{"compound": "gas-phase dissociative ionization e⁻ + AlMe(OSiMe3) → Al(OSiMe3) + CH3⁺ + 2 e⁻", "method": "PBE0-D3(BJ)//ωB97X-D3(BJ)", "remark": "not checked against measurements", "thermochemical threshold energy at 0 K [eV]": 11.46}
{"compound": "antimonselite (antimony triselenide)", "system": "Er_Sb defect, Wyckoff position 4c, coordinated by 6 Se at an average distance of 2.95 Å", "method": "DD-RSH-CAM", "distance from the Er atom to its nearest neighbour, Se (charge +2) [Å]": 2.85, "displacement of the Er atom from the lattice site (charge +2) [Å]": 0.71, "distance from the Er atom to its nearest neighbour, Se (charge 0) [Å]": 2.86, "displacement of the Er atom from the lattice site (charge 0) [Å]": 0.37, "distance from the Er atom to its nearest neighbour, Se (charge -2) [Å]": 2.82, "displacement of the Er atom from the lattice site (charge -2) [Å]": 0.35}
{"compound": "Sn-doped orthorhombic Pbcn Hf0.5Zr0.5O2 with 18.8% of cation sites doped", "system": "σ = 0, single SQS configuration, Hf13Zr13Sn6O64", "method": "r2SCAN+rVV10", "effective coordination number of O": 2.9, "mean bond length of O [Å]": 2.084}
{"compound": "amorphous In-Ga-Zn oxide (In:Ga:Zn = 4:1:1)", "system": "O atom (of a hydroxyl; neighbours In at 2.18 Å (which has 6 O), In at 2.21 Å (6 O); H at 0.980 Å; 0.98 Å from the defect) at interstitial H (charge -1; as a hydroxyl; nearest metals In at 2.3 Å, Zn at 2.4 Å, In at 2.6 Å, In at 2.7 Å and In at 3.4 Å)", "method": "r2SCAN ΔSCF", "remark": "a learned potential made the glass; it may ionize in a larger cell; metals trap two of the electrons, and in HSE06 such forms are almost never as stable as charge +1; includes a lasting rearrangement of the glass; without the cell's charged background, about 0.2 eV higher per unit of positive charge", "core-level O 1s binding-energy shift (relative to its element's mean in the defect-free film) [eV]": 0.93}
{"compound": "short-circuited thin-film capacitor of (001)-oriented P4mm PbZr0.5Ti0.5O3 contacted by the MoO2 planes of two SrMoO3(001) electrodes", "system": "17 cation planes thick, ending in PbO, ordered alloy, cubic perovskite SrMoO3 strained to fit the film, abrupt single-domain model", "method": "PBEsol with a finer k-mesh on r2SCAN+rVV10 geometries", "remark": "the same calculation in HSE06 missed its lab check; sensitive to spin; carriers spilled into the film in r2SCAN+rVV10, so barriers and fields reflect a pinned band edge, not the interface", "electron barrier (interface that the polarization points away from) [eV]": 0.64, "electron barrier (interface that the polarization points toward) [eV]": -0.29, "hole barrier (interface that the polarization points away from) [eV]": 1.77, "hole barrier (interface that the polarization points toward) [eV]": 2.70}
{"compound": "isolated Cu adatom on Mo(110) under 1.5% biaxial compressive strain", "method": "transition-state theory on r2SCAN+rVV10", "remark": "not checked against measurements", "rate per path of hopping in the easiest direction (25 °C) [s⁻¹]": 5.5e+07, "rate per path of hopping in the easiest direction (100 °C) [s⁻¹]": 4e+08, "rate per path of hopping in the easiest direction (250 °C) [s⁻¹]": 3.9e+09, "rate per path of hopping in the easiest direction (400 °C) [s⁻¹]": 1.4e+10}
{"compound": "tetragonal ordered Ge0.25Si0.75", "space_group": "P-4m2, no. 115", "system": "Sc_Ge defect, alloy with ordered site occupancies, growth conditions best suited to forming the defect, μ_Sc − μ_Sc(elemental) = -1.79 eV, μ_Ge − μ_Ge(elemental) = 0 eV", "method": "r2SCAN with HSE06 band edges", "remark": "not checked against measurements", "formation energy with Fermi level at valence band top (charge +1) [eV]": 3.78, "formation energy with Fermi level at valence band top (charge 0) [eV]": 3.96, "formation energy with Fermi level at valence band top (charge -1) [eV]": 4.31, "formation energy with Fermi level in mid gap [eV]": 3.85}
{"compound": "amorphous oxide with a metal composition of In:Ga:Zn = 2:1:1", "system": "O atom (neighbours Zn at 2.06 Å (which has 4 O), In at 2.11 Å (5 O), In at 2.12 Å (5 O), In at 2.40 Å (6 O); 3.09 Å from the defect) at an O vacancy (charge +1; the missing O was bonded to 3 In and 1 Zn; nearest metals In at 2.1 Å, Zn at 2.2 Å, In at 2.3 Å, In at 2.5 Å and Ga at 3.3 Å)", "method": "HSE06 on r2SCAN geometries", "remark": "a learned potential made the glass; it may ionize in a larger cell; this form is never the stable one in HSE06", "net s spin on the atom (in its PAW sphere) [electrons]": 0.007, "net p spin on the atom (in its PAW sphere) [electrons]": 0.036}
{"compound": "the gas-phase dissociation HOI → IO + H", "method": "ωB97M-V//ωB97X-D3(BJ)", "remark": "not checked against measurements", "bond dissociation energy at 0 K [eV]": 4.16}
{"compound": "cubic Al3 Li1", "space_group": "Pm-3m, no. 221", "system": "lithium-on-aluminum-site plus aluminum monovacancy pair", "method": "RPBE", "remark": "the same calculation in r2SCAN missed its lab check on diffusion in compounds", "effective formation energy (stoichiometric crystal at 300 °C) [eV]": 1.05}
{"compound": "L12 ScGa3", "space_group": "Pm-3m, no. 221", "system": "after r2SCAN structural relaxation", "method": "LAK + Boltzmann transport with a constant mean free path", "remark": "the same calculation in r2SCAN missed its lab check", "ordinary weak-field Hall coefficient at 295 K (negative if electron-like) [×10⁻¹⁰ m³/C]": -2.39}
{"compound": "HfO2 on Si(001)", "system": "Si atom (bonded to 1 O at 1.67 Å, 2 Si at 2.39 to 2.45 Å and 1 Hf at 2.93 Å; 1.4 Å from the defect's centre; 0.2 Å into the Si from the interface) at an O vacancy (charge 0; 0.9 Å into the amorphous HfO2 from the interface) in a stack", "method": "PBEsol ΔSCF on HSE06 geometries", "remark": "atoms' shifts narrowly missed their lab check; one small model of the interface; the frozen core made Si's shifts 12% too large in test molecules", "core-level Si 2p binding-energy shift (relative to the same atom without the defect) [eV]": -0.99, "initial-state part of the Si 2p shift (relative to the same atom without the defect) [eV]": -0.63, "final-state (screening) part of the Si 2p shift (relative to the same atom without the defect) [eV]": -0.36}